Crystal; Symmetry; System; Theory; Remark; Result
clean Cu(111) compared with amorphous SiO2 with an OH density of 4.1 nm⁻²; -; "initial uptake of methoxo(methyl)bis(methylcyclopentadienyl)hafnium after the inhibitor pyridine (100 Pa; a layer with a one-molecule gap in each cell wherever it stays), precursor partial pressure 10 Pa"; transition-state theory on rev-vdW-DF2//r²SCAN+rVV10 (no better than guessing on published processes); "this method missed its lab check on sticking probabilities; first steps on ideal surfaces, not a film's selectivity; one patch of a glass that a learned potential made; the limits are for a further step that takes 1 s or no time; the reference surface relaxed to a lower form; the slab has a lower form; this approach missed its lab check on selectivity; uptake on Cu(111) may be too low"; "lower bound on log10 of the ratio of uptake rates, Cu(111) to SiO2, at 150 °C -11.7; lower bound on log10 of the ratio of uptake rates, Cu(111) to SiO2, at 250 °C -10.0; lower bound on log10 of the ratio of uptake rates, Cu(111) to SiO2, at 350 °C -8.3; maximum log10 ratio of uptake rates, Cu(111) over SiO2, at 150 °C (upper bound) -3.4; maximum log10 ratio of uptake rates, Cu(111) over SiO2, at 250 °C (upper bound) -3.3; maximum log10 ratio of uptake rates, Cu(111) over SiO2, at 350 °C (upper bound) -2.7"
gaseous TaH2Cl2; -; name: dichlorodihydridotantalum; ωB97X-D3(BJ); -; "Hirshfeld atomic charge of Ta 0.51 e; partial charge per H atom (Hirshfeld) -0.13 e; partial charge per Cl atom (Hirshfeld) -0.13 e; Hirshfeld spin population ρ_spin(Ta) 0.90; Hirshfeld spin population per H atom 0.03; Hirshfeld spin population per Cl atom 0.02"
nickel monoaluminide (NiAl); Pm-3m; nickel self-interstitial (Ni_{i}); r²SCAN + transition-state theory with r²SCAN vibrations; this method missed its lab check on diffusion in compounds; log₁₀ of the defect's own diffusivity (cm²/s, not multiplied by defect concentration) at 300 °C -4.9
CHCHCHCHCHO adsorbed on Cu(111); -; -; rev-vdW-DF2; -; "net Bader charge of the adsorbate -0.90 e; change in work function due to adsorption of one adsorbate per 0.9 nm² -0.55 eV; maximum harmonic vibrational wavenumber of the adsorbate 3059 cm^-1"